First-principles data

* orthorhombic BiNS$_2$F$_6$ (Cmmm), applied [100]–[010] shear of +0.75%: revPBE0 calculated E$_{gap}$ 3.69 eV
* monoclinic VSnS$_2$Se$_2$ (Pm), under biaxial strain of +4.5% in the (100) plane: LDA magnetization M 0.07 Bohr magnetons per atom